DFT results

Compound, Symmetry, System, Functional, Remark, Result
polar orthorhombic HfO2, "Pca21, #29", "vacancy-Zr pair (V_{O}–Zr_{Hf}), charge +1, spin 1/2, on the O site with 3 Hf at a mean 2.10 Å, about C1 symmetry, nucleus: O with 2 Hf at 2.05 to 2.15 Å and 1 Zr at 2.12 Å, 2.12 Å from the atom with the most spin", r2SCAN on HSE06 geometries, the electron may be partly the host's own; in a test radical the isotropic part was over 25% off the all-electron value, ¹⁷O isotropic hyperfine coupling constant -10.9 MHz; ¹⁷O anisotropic HFCC A_aniso (A∥ = A_iso + 2A_aniso) -3.74 MHz
"H-covered Ru(0001) (θ = 1 ML, fcc sites)", -, "surface Ru atom (bonded to 3 H and 9 Ru, and to Ga of the adsorbate; 0.1 Å above the adsorbate-free surface's top heavy atom) beside intact adsorbed GaCl3, coverage 0.99 per nm²", PBEsol ΔSCF on r2SCAN+rVV10 geometries, "its lab check passed, but had no case like this", BE(Ru 3d5/2) relative to the Fermi edge with single-line experimental calibration 279.74 eV; Ru 3d5/2 chemical shift referenced to the substrate's own Ru 3d5/2 line -0.25 eV
cubic AuAl2, "Fm-3m, #225", Ta at the Au position (Ta_{Au}), DFT (r2SCAN), -, QTAIM atomic charge q(Ta) -1.76 e; magnetic moment on the Ta atom 0 Bohr magnetons; defect relaxation volume 7.2 Å3; minimum Ta-Al distance 2.65 Å
baddeleyite (ZrO2), -, "Y-Ta pair (Y_{Zr}–Ta_{Zr}), charge +1, spin 1/2, about C1 symmetry, nucleus: Ta with 7 O at 1.91 to 2.23 Å, part of the defect, 3.71 Å from the atom with the most spin", PBEsol on HSE06 geometries, transition-metal guests' couplings missed their lab check; the isotropic part lacks core polarization, ¹⁸¹Ta anisotropic hyperfine parameter b (A∥ = a + 2b) 0.12 MHz
α-cristobalite SiO2(101) with 4.9 single silanols per nm², -, "band of the O-H stretch of weakly hydrogen-bonded OH bonded to Al and Si (one mode per cell) at the reacting site before the step Al-O-H* + HfCl4 → Al-O-HfCl3* + HCl (earlier: AlMe3 monomer binds at O-H and loses Me as CH4, then H2O replaces the grafted group's Me with OH, releasing CH4 (twice)), 1.6 nm² cell", r2SCAN+rVV10, such values missed their lab check in r2SCAN+rVV10; rough for a hydrogen-bonded group, anharmonic wavenumber estimated from a Morse potential 3394 cm⁻¹
"Si0.5Ge0.5(100)-(2×1), with one Cl on each dimer atom", -, "etch step Cl2(g) → Cl (held as an anion, near the surface but with no covalent bond to it) + Cl (on the site's own Ge and its neighbour Si), with the surface's Ge-Si (the named bond) parted (the first reaction of Cl2 near the Ge-Si dimer bond of (*Si)2(*SiCl)GeCl), near the site: one Si atom starts bonded to Cl at 2.04, Ge at 2.38, Ge at 2.39, Ge at 2.46 Å, 1.22 nm² cell", HSE06-D3(BJ)//r2SCAN+rVV10, r2SCAN+rVV10 missed its lab check on barriers; another bond may react more easily; one random arrangement of the alloy, energy barrier from the adsorbed state 0.69 eV; transition-state energy relative to the separated reactants 0.48 eV; reverse reaction barrier 0.50 eV; overall activation barrier (maximum energy increase from any state to a subsequent one) 0.69 eV
α-Al2O3, "R-3c, #167", "O-La pair (O_{i}–La_{Al}), charge +2, spin 1, about C1 symmetry, nucleus: O with 3 Al at 1.85 to 1.94 Å, 1 O at 2.10 Å and 1 La at 2.25 Å, 2.1 Å from the atom with the most spin", hybrid DFT (HSE06), -, smallest-magnitude principal value of the ¹⁷O hyperfine tensor -9.17 MHz; principal component of A(¹⁷O) with the second-largest magnitude -11.0 MHz; largest-magnitude principal value of the ¹⁷O hyperfine tensor -95.1 MHz; core-polarization contribution to the ¹⁷O isotropic hyperfine coupling constant 24.1 MHz
F-terminated m-ZrO2(-111) (18.0 F nm⁻²), -, "reaction Zr(HCOO)3* + F* + HCOOH(g) → Zr(HCOO)4* + HF(g) at a top Zr atom (originally bonded to 6 F; already out on the surface, 6.4 Å from its lattice site), in a rebuilt form of the surface, 1.33 nm² cell", HSE06-D3(BJ)//r2SCAN+rVV10, "not checked against measurements; includes a rearrangement of the surface; the last uptake includes an O atom's return to its site; the surface has many rebuilt forms, and lower ones may exist; the surface is metastable, as it has a lower form", ΔE of ligand uptake -0.26 eV